When free-standing monolayer 1H-MoS2 with Re in place of one Mo (periodically repeated sheet, 81 atoms in the repeat unit) is calculated with HSE06+rVV10 on r²SCAN+rVV10 geometries (remark: the spin state depends on the k-mesh), the highest filled level relative to the vacuum is -4.72 eV and the lowest empty level relative to the vacuum is -4.29 eV.